{"compound": "a-InGaZnO₄ at a low density of 5.24 g/cm³", "system": "In atom (bonded to 6 O; 3.60 Å from the defect) at interstitial H (charge -1; as H on metal; nearest metals Ga at 1.6 Å, Zn at 1.8 Å, Ga at 3.0 Å, Zn at 3.2 Å and Ga at 3.3 Å)", "method": "HSE06 on r2SCAN geometries", "remark": "such values missed their lab check, which had only other elements; a learned potential made the glass; usually not the lowest form at this charge; the sign means little, as η is near 1", "QCC C_Q for In-115 [MHz]": -152}